{"formula": "Al2CO", "sg": "I-42d", "xc": "MS2", "remark": "doubtful: it includes the strain energy of another functional's geometry", "formation energy [eV/atom]": -1.30}
{"formula": "Ga2AsSb", "sg": "P3m1, #156", "case": "at p = 4 GPa", "xc": "PET-OMAD-S (machine-learned potential)", "volume [Å³/atom]": 24.0}